Computed values

Tl2GdP2S7 (#12) was studied in r²SCAN+rVV10, where its Curie Weiss temperature equals -0.51 K. Within r²SCAN, MoCr2Ga (#40) is found to have a Curie Weiss temperature of -1700 K. Within r²SCAN+U, Na2Ba6Mn2Ta2O17 (#164) is found to have a Curie Weiss temperature of -2.9 K. hauerite (MnS2) (Pa-3) was studied in r²SCAN, where its Curie Weiss temperature equals -623 K. Experiment gives it a Curie-Weiss temperature of -590 K.